Simulation summary

Ca6GeO8 (space group Fm-3m), (100) surface, ending in O over Ca4O2, from the bulk band edges by DFT-HSE06 → valence band maximum below the vacuum level 5.24 eV
Co$_2$Fe$_{0.5}$Ti$_{0.5}$Ga (space group Fm$\bar{3}$m), random alloy by DFT-r2SCAN → mean absolute spin magnetic moment within Co atomic spheres 1.07 Bohr magnetons, mean absolute spin magnetic moment within Fe atomic spheres 2.97 Bohr magnetons, mean absolute spin magnetic moment within Ti atomic spheres 0.38 Bohr magnetons
HIO$_3$ (space group P2$_1$2$_1$2$_1$), (001) face, terminated by O over O, from the bulk band edges by r2SCAN+rVV10 → electron affinity χ 5.48 eV
rutile O$_2$Ti, interstitial F (F$_\text{i}$) diffusion, 1+ charge state by DFT-HSE06 (remark: At the highest saddle the closed shell isn't the lowest electronic state; this method missed its lab check) → E$_m$ along [1 $\bar{1}$ 0] 2.95 eV
ordered Hf$_{0.5}$Zr$_{0.5}$O$_2$ (space group Pc), H–vacancy defect pair (H$_\text{i}$–v$_\text{O}$), ordered arrangement of the alloy atoms by DFT-HSE06 → E$_{bind}$ (energy released on pairing) for (v$_\text{O}$-H$_\text{i}$)$^{+3}$ from v$_\text{O}^{+2}$ + H$_\text{i}^{+1}$ -0.13 eV, E$_{bind}$ (energy released on pairing) for (v$_\text{O}$-H$_\text{i}$)$^{-1}$ from v$_\text{O}^{0}$ + H$_\text{i}^{-1}$ 0.76 eV, E$_{bind}$ (energy released on pairing) for (v$_\text{O}$-H$_\text{i}$)$^{-2}$ from v$_\text{O}^{-1}$ + H$_\text{i}^{-1}$ 0.68 eV, E$_{bind}$ (energy released on pairing) for (v$_\text{O}$-H$_\text{i}$)$^{-3}$ from v$_\text{O}^{-2}$ + H$_\text{i}^{-1}$ 0.57 eV
zinc-blende AsGa (space group F$\bar{4}$3m), interstitial Fe atom (Fe$_\text{i}$) by r2SCAN with HSE06 band edges → zero-phonon line for hole capture in charge state 0 1.01 eV, Franck-Condon shift d$_{FC}$ for capture of a hole by a center of charge 0 0.17 eV, avg. phonon energy (h⁺ capture at q = 0) 23 meV, lower bound on the Huang–Rhys factor S for hole capture in charge state 0 7.4, classical activation barrier to radiationless hole capture at a centre of charge 0 1.02 eV, emission peak energy for radiative hole capture in charge state 0 0.84 eV
tetragonal OSn, diffusion of O-site N via O vacancies, 1+ charge state by CCSD(T) embedded in RPA+ (remark: this method missed its lab check) → ΔE$_m$ for migration in the (0 0 1) plane 1.14 eV
ThNI (space group P4/nmm), Mn on Th's site by DD-RSH-CAM → (−1/−2) CTL above the VBM 2.31 eV, (−1/−2) CTL below the CBM 1.99 eV
KNdS$_2$ (space group R$\bar{3}$m), native S interstitial (S$_\text{i}$), at the chemical potential limit most favorable to the defect by r2SCAN+rVV10 with HSE06 band edges (remark: further charges may be stable) → formation energy E$_f$ of the defect with charge +3 for a Fermi level at the top of the valence band 0.55 eV, formation energy E$_f$ of the defect with charge +2 for a Fermi level at the top of the valence band 0.23 eV, formation energy E$_f$ of the defect with charge +1 for a Fermi level at the top of the valence band 0.88 eV, formation energy E$_f$ of the defect with charge 0 for a Fermi level at the top of the valence band 1.33 eV, formation energy E$_f$ of the defect with charge -2 for a Fermi level at the top of the valence band 7.01 eV
AlC$_4$LiN$_8$Sr$_2$ (space group C2/c), (110) face, terminated by N over LiSrC, from the bulk band edges by DFT-HSE06 → electron affinity χ 0.79 eV
F$_2$OTe (space group P2$_1$), (001) face, terminated by F over Te, from the bulk band edges by DFT-r2SCAN → valence band maximum below the vacuum level 8.04 eV
double perovskite Ca$_2$MgO$_6$W by r2SCAN with HSE06 band edges (remark: only lower bounds) → p-type pinning level above the valence band edge 1.89 eV, n-type doping limit (E$_{CBM}$ − E$_F$) 0.00 eV
guanajuatite (Bi$_2$Se$_3$), native Se interstitial (Se$_\text{i}$) by r2SCAN+rVV10 with HSE06 band edges (remark: further charges may be stable) → emission bandwidth at room temperature for hole capture by a center of charge -2 0.34 eV
BaP$_2$Ru$_2$ (space group I4/mmm), (101) face, terminated by a half layer of Ba over Ru by DFT-r2SCAN → specific surface energy 1.54 J/m^2
monoclinic Dy$_2$O$_3$ (space group C2/m), neutral O vacancy defect (v$_\text{O}$), 2a site (0, 0, 0), O-rich conditions by DFT-r2SCAN → unrelaxed defect formation energy 7.00 eV, net magnetic moment change without the 4f contribution 0.0 Bohr magnetons
BaS$_2$ (space group C2/c), N at the S position (N$_\text{S}$), at the chemical potential limit most favorable to the defect by r2SCAN+rVV10 with HSE06 band edges → energy of defect formation with the Fermi level at the gap centre 3.75 eV
HfO$_6$Se$_2$ (space group P2$_1$/c), (10$\bar{2}$) face, terminated by a half layer of HfSe$_2$ over O by DFT-r2SCAN → calculated surface bandgap E$_g$ 4.06 eV
Ba$_2$O$_7$P$_2$ (space group Pnma), (011) face, terminated by a half layer of Ba over O by DFT-r2SCAN → specific surface energy 0.55 J/m^2
CuGaPd$_2$Sc$_4$ (space group R$\bar{3}$m), (0001) face, terminated by Sc over Pd by DFT-r2SCAN → work function Φ 2.64 eV
OSZr (space group P2$_1$3), O vacancy defect (v$_\text{O}$) by r2SCAN with HSE06 band edges (remark: further charges may be stable) → number of unpaired electrons in the +2 charge state 0.00, number of unpaired electrons in the +1 charge state 1, number of unpaired electrons in the 0 charge state 0.00
o-HfO$_2$ (space group Pca2$_1$), Mg–Mg defect pair (Mg$_\text{Hf}$–Mg$_\text{Hf}$) by DFT-HSE06 (remark: Mg_Hf–Mg_Hf(-4) may not be converged) → E$_{bind}$ (energy released on pairing) for (Mg$_\text{Hf}$-Mg$_\text{Hf}$)$^{-4}$ from Mg$_\text{Hf}^{-2}$ + Mg$_\text{Hf}^{-2}$ -0.67 eV
CdZnSeS (space group P3m1), (10-12) surface, ending in half a plane of Cd over S, from the bulk band edges by DFT-HSE06 → electron affinity χ 4.50 eV
Y0.25Sr0.75B6 (space group Pm-3m), random alloy by DFT-r2SCAN → average volume per atom 10.3 A^3/atom
BaCa$_2$Se$_3$ (space group P$\bar{3}$m1), (10$\bar{1}$1) face, terminated by a half layer of Ba over Se, from the bulk band edges by DFT-HSE06 → electron affinity χ 1.80 eV
O$_{12}$Y$_4$Zr$_3$ (space group P$\bar{1}$), O vacancy defect (v$_\text{O}$), 2i site at (0.17, 0.43, 0.57) by DFT-HSE06 (remark: further charges may be stable) → (+2/+1) CTL above the VBM 3.91 eV, (+2/+1) CTL below the CBM 1.91 eV, (+1/0) CTL above the VBM 4.20 eV, (+1/0) CTL below the CBM 1.62 eV, (0/−2) CTL above the VBM 5.18 eV, (0/−2) CTL below the CBM 0.65 eV
ordered LiTa$_{0.125}$Nb$_{0.875}$O$_3$ (space group R3), Li antisite on the Nb site (Li$_\text{Nb}$), 3a site at (0, 0, 0.28) by DFT-HSE06 (remark: further charges may be stable) → (+1/0) CTL above the VBM 1.85 eV, (+1/0) CTL below the CBM 3.28 eV
Fe(IO3)3 (space group P63), (10-10) surface, ending in O over O, I and O, from the bulk band edges by DFT-HSE06 → electron affinity χ 5.47 eV
monoclinic O$_2$Zr (space group P2$_1$/c), Hf–Ca defect pair (Hf$_\text{Zr}$–Ca$_\text{Zr}$) by DFT-HSE06 (remark: the host may rearrange around Ca_Zr–Hf_Zr(0); the host may rearrange around Ca_Zr(0)) → E$_{bind}$ (energy released on pairing) for (Ca$_\text{Zr}$-Hf$_\text{Zr}$)$^{0}$ from Ca$_\text{Zr}^{0}$ + Hf$_\text{Zr}^{0}$ 0.00 eV
HfSiO4 (space group I41/amd), F on O's site next to Y on Hf's site by PBE0 → E$_{bind}$ (energy released on pairing) for (F$_\text{O}$-Y$_\text{Hf}$)$^{+1}$ from F$_\text{O}^{+1}$ + Y$_\text{Hf}^{0}$ 0.33 eV, E$_{bind}$ (energy released on pairing) for (F$_\text{O}$-Y$_\text{Hf}$)$^{0}$ from F$_\text{O}^{+1}$ + Y$_\text{Hf}^{-1}$ 0.62 eV
Mg2GaVN4 (space group Pmn21), (100) surface, ending in half a plane of Mg2N2 over GaVN2, Mg2N2 and GaVN2, from the bulk band edges by DFT-HSE06 → valence band maximum below the vacuum level 5.29 eV
AgB4O6F (space group C2), (001) surface, ending in F over B by DFT-r2SCAN → specific surface energy 0.11 J/m^2
β-N$_4$Si$_3$, O–vacancy defect pair (O$_\text{i}$–v$_\text{Si}$) by DFT-r2SCAN (remark: v_Si–O_i(-4) may not be converged; v_Si–O_i can rearrange into a lower defect) → (−3/−4) CTL above the VBM 2.84 eV